| compound | theory | result |
|---|---|---|
| H\|Ge2\|F at +0.8% strain with 6×10¹² holes per cm² | Quantum ESPRESSO (PBE, charged gate) | Stark shift of the band gap -48 meV |
| CN\|Si2\|Br at −2% strain with 20×10¹² holes per cm² | Our DFT code (LDA, rigid bands) | Stark shift of the band gap -25 meV; V_gate -6.04 V; SiO₂-equivalent thickness of the total gate capacitance 1.71 nm |
| CN\|Si1Ge1Si1\|H at +0.5% strain with 25×10¹² holes per cm² | Quantum ESPRESSO (PBE, charged gate) | Stark shift of the band gap -4 meV; V_gate -6.07 V; SiO₂-equivalent thickness of the total gate capacitance 1.78 nm |
| CN\|Ge1Si1Ge2Si1\|CN at −3% strain with 8.3×10¹² electrons per cm² | Our DFT code (LDA, rigid bands) | Stark shift of the band gap -62 meV; SiO₂-equivalent thickness of the total gate capacitance 1.88 nm |
| H\|Si2Ge1\|H at −2.8% strain with 8×10¹² holes per cm² | Our DFT code (LDA, charged gate) | Stark shift of the band gap -88 meV |
| Cl\|Si1Ge4Si1\|NC at +2% strain with 24.5×10¹² holes per cm² | VASP (PBE, rigid bands) | Stark shift of the band gap -45 meV; V_gate -2.67 V; SiO₂-equivalent thickness of the total gate capacitance 1.71 nm |
| H\|Ge2Si1\|H at −0.7% strain with 6×10¹² electrons per cm² | r²SCAN | Stark shift of the band gap 51 meV; SiO₂-equivalent thickness of the total gate capacitance 1.84 nm |
| Br\|Ge3Si2\|Br at −2% strain with 20×10¹² electrons per cm² | r²SCAN | Stark shift of the band gap 173 meV; SiO₂-equivalent thickness of the total gate capacitance 1.58 nm |